Calculated properties

crystal, symmetry, case, functional, result
Ni2Fe, No. 139, "biaxially strained by +2.4% in the (001) plane, cell otherwise fixed", PBEsol, ⟨d_NN⟩ 2.492 Å; smallest first-neighbour distance of iron 2.492 Å; d_max from Fe to its first coordination shell 2.531 Å
ZnMn, No. 221, at the lattice parameters of AgZn, PBEsol, ⟨d_NN⟩ 2.702 Å; mean distance between the manganese site and the 8 closest atoms 2.702 Å
Nb4AlTe8, F-43m, "+3% biaxial strain in the (111) plane, other dimensions held", PBEsol, ⟨d_NN⟩ 2.702 Å; smallest first-neighbour distance of tellurium 2.673 Å; d_max from Te to its first coordination shell 3.044 Å
PdNi3GeSi3, No. 6, at the lattice parameters of Pt3PdGeSi3, LDA, ⟨d_NN⟩ 2.372 Å; mean distance between the nickel site and the 10 closest atoms 2.645 Å
InSbCl3I3, No. 143, at the lattice parameters of BiSbCl3I3, PBE+D3(BJ), ⟨d_NN⟩ 2.726 Å; mean distance between the indium site and the 6 closest atoms 2.755 Å
ZnCd3Se2Te2, No. 8, "uniaxial [001] strain of -3%, laterally clamped", r2SCAN, ⟨d_NN⟩ 2.588 Å; smallest first-neighbour distance of cadmium 2.637 Å; d_max from Cd to its first coordination shell 2.805 Å
Ge5Si3, Pmm2, "+1.5% uniaxial strain along [100], other dimensions held", r2SCAN, ⟨d_NN⟩ 2.412 Å; smallest first-neighbour distance of germanium 2.402 Å; d_max from Ge to its first coordination shell 2.458 Å
Ta4TiZrSi12, No. 3, at the lattice parameters of ZrTiV4Si12, r2SCAN, ⟨d_NN⟩ 2.496 Å; mean distance between the tantalum site and the 10 closest atoms 2.634 Å
Sc3In2N5, No. 71, at the lattice parameters of Y2Sc3N5, PBEsol, ⟨d_NN⟩ 2.287 Å; mean distance between the indium site and the 6 closest atoms 2.351 Å
CoCl2 (cobalt chloride), -, "ultrathin sheet, +2% in-plane uniaxial strain perpendicular to the shortest lattice vector", PBE, ⟨d_NN⟩ 2.437 Å; vertical height h between the lowest and highest atoms 2.635 Å; smallest first-neighbour distance of chlorine 2.437 Å; d_max from Cl to its first coordination shell 2.469 Å; in-plane transverse strain -0.724 %
HfSSe, No. 12, shear strain of +2.4% between the [010] and [100] directions, PBE+D3(BJ), ⟨d_NN⟩ 2.582 Å; smallest first-neighbour distance of hafnium 2.543 Å; d_max from Hf to its first coordination shell 2.666 Å
IrO2, P42/mnm, "+2% biaxial strain in the (110) plane, other dimensions held", r2SCAN, ⟨d_NN⟩ 1.994 Å; smallest first-neighbour distance of iridium 1.975 Å; d_max from Ir to its first coordination shell 2.040 Å
Mg3Al2N4, C2/c, "+3% uniaxial strain along [001], other dimensions held", PBE, ⟨d_NN⟩ 2.008 Å; smallest first-neighbour distance of aluminum 1.902 Å; d_max from Al to its first coordination shell 1.954 Å
In6Al2P7As, P3m1, on the lattice of Ga6Al2P7As, r2SCAN, ⟨d_NN⟩ 2.348 Å; mean distance between the indium site and the 4 closest atoms 2.400 Å
MoW3S7Te, -, "ultrathin sheet, +2.4% in-plane biaxial strain", r2SCAN, ⟨d_NN⟩ 2.445 Å; vertical height h between the lowest and highest atoms 3.542 Å; smallest first-neighbour distance of molybdenum 2.419 Å; d_max from Mo to its first coordination shell 2.441 Å
NbHfSeSTe2, -, ultrathin sheet, PBEsol, ⟨d_NN⟩ 2.623 Å; vertical height h between the lowest and highest atoms 3.841 Å; a-axis lattice constant 7.180 Å; cell length b 12.47 Å; mean distance between the niobium site and the 6 closest atoms 2.630 Å